Task: estimate the DFT (PBEsol) result for In substituting for Ag (10-fold site) in SrAg8Ga4 [P-1] (1 in 16).
Answer: substitution energy 0.3 eV

Q: What does r²SCAN+D3(BJ)-ATM give for Mg<sub>Zn</sub> (next to 4 Sc, 3 Zn and 4 Zr) in Sc<sub>2</sub>Zr<sub>3</sub>Zn<sub>2</sub> [R3m] (on 1 of 8 sublattice sites)?
A: The substitution energy is 0.8 eV.